First-principles data

Within DFT-r2SCAN, ZrRu₆Al₅ (space group Immm, orthorhombic) is found to have a n(Zr 4d) per atom summed over filled states of 2.9, an occupied Zr 4d band centre relative to E_F of -2.76 eV, a n(Ru 4d) per atom summed over filled states of 7.5, an occupied Ru 4d band centre relative to E_F of -2.08 eV, a n(Al 3p) per atom summed over filled states of 2.0 and an occupied Al 3p band centre relative to E_F of -3.41 eV.

C₁₂H₁₀BiCl₃N₂ (space group P1̄, triclinic) was studied in r2SCAN+rVV10 shifted to the HSE06 gap, where its energy at which direct absorption first reaches 1 per micrometre equals 3.18 eV, its theoretical absorption onset relative to the band gap equals 0.05 eV, its energy at which direct absorption first reaches 10 per micrometre equals 3.19 eV, its direct-transition absorption coefficient α(589 nm) equals 0.00 per μm and its ideal solar cell efficiency η (thickness L = 0.5 μm, direct absorption) equals 2.9 %.

Np₂H₂Br₃Cl (space group P3m1, trigonal) was studied in r2SCAN+rVV10 shifted to the HSE06 gap, where its RI (long-wavelength limit) equals 2.07, its optical dielectric constant equals 4.29, its refractive index at a wavelength of 589 nm equals 2.15, its optical birefringence (λ → ∞) equals 0.105, its birefringence (λ = 589 nm) equals 0.137 and its V_d equals 15.

Within r2SCAN+rVV10, K3SnAs3 (space group Cm) is found to have a principal component of the electric field gradient at the tin site of -18.6 ×10²¹ V/m² and a Sn-site field-gradient asymmetry parameter of 0.41.

Within DFT-r2SCAN, Sr2Pd2Ag3 (space group C2/m) is found to have a maximum ρλ over the transport axes of 24.2 ×10⁻¹⁶ Ω m².

C₁₅H₁₂O₂ (space group P2₁, monoclinic) was studied in r2SCAN with spin–orbit coupling, where its hole-band spin splitting equals 0.00 meV and its conduction-band spin splitting equals 0.00 meV.

MgNi4Zn (space group F-43m) was studied in DFT-r2SCAN, where its unscreened free-carrier plasma energy ħω_p equals 4.87 eV, its energy of the lowest-lying plasmon equals 11.75 eV, its localized surface plasmon resonance quality factor −ε_1/ε_2 at 633 nm equals 0.52, its percentage of solar radiation absorbed by an opaque slab equals 32 %, its visible transmittance T_vis at a film thickness of 10 nm equals 26 % and its interband ε_2 averaged over 800–2500 nm equals 34.

Within DFT-r2SCAN, Sc₂ZrSe₄ (space group C2/m, monoclinic) is found to have a density of states at the Fermi level of 0.17 per eV per atom.

Within DFT-r2SCAN, MgZnO₂ (space group P3m1, trigonal) is found to have a C11 of 208 GPa, a C12 of 116 GPa, a C13 of 102 GPa, a C33 of 180 GPa, a C44 of 47.2 GPa and a C14 of -1.0 GPa.

GdBe2B4O8(BO3) (space group Pna21) was studied in DFT-r2SCAN, where its n(Gd 5d) per atom summed over filled states equals 1.1, its centre of gravity of the occupied Gd 5d states with respect to the top of the valence band equals -2.88 eV, its n(Gd 4f) per atom summed over filled states equals 7.1, its centre of gravity of the occupied Gd 4f states with respect to the top of the valence band equals -2.47 eV, its n(B 2p) per atom summed over filled states equals 1.1 and its centre of gravity of the occupied B 2p states with respect to the top of the valence band equals -4.83 eV.

LaScPt₂Cu (space group I4̄m2, tetragonal) was studied in DFT-r2SCAN, where its unscreened free-carrier plasma energy ħω_p equals 3.82 eV, its lowest principal unscreened plasma frequency equals 3.73 eV, its energy of the lowest-lying plasmon equals 11.40 eV, its percentage of solar radiation absorbed by an opaque slab equals 45 %, its visible transmittance T_vis at a film thickness of 10 nm equals 34 % and its width of the energy range where the principal components of Re ε differ in sign equals 0.00 eV.

Within DFT-r2SCAN, RbLiLa₂O₄ (space group Cmcm, orthorhombic) is found to have a hole effective mass along the c axis of 2.5 m_0, a hole effective mass along [100] of 7.7 m_0 and a hole effective mass along [010] of 12 m_0.

Sc₆Ni₁₆Si₇ G-phase was studied in DFT-r2SCAN, where its n(Sc 3d) per atom summed over filled states equals 1.9, its occupied Sc 3d band centre relative to E_F equals -2.32 eV, its n(Ni 3d) per atom summed over filled states equals 8.9, its occupied Ni 3d band centre relative to E_F equals -2.27 eV, its n(Si 3p) per atom summed over filled states equals 3.3 and its occupied Si 3p band centre relative to E_F equals -4.24 eV.

Ag₃SbSe₂S₂ (space group C2, monoclinic) was studied in r2SCAN+rVV10, where its linear pressure coefficient of E_g equals 54.3 meV/GPa, its theoretical band gap volume deformation potential equals -2.01 eV, its theoretical dE_g^dir/d ln V equals -2.01 eV and its B equals 37.0 GPa.

Nb₂Se₃ (space group C2/m, monoclinic) was studied in DFT-r2SCAN, where its C46 equals -30.3 GPa.

Within r2SCAN+rVV10, Sr₂Ca₄Bi₃F₂ (space group I4/mmm, tetragonal) is found to have an absorption cross section per unit volume of a small sphere in water from 400 to 700 nm of 7.0 μm²/μm³ and an absorption cross section per unit volume of a small sphere in water from 700 to 1350 nm of 5.6 μm²/μm³.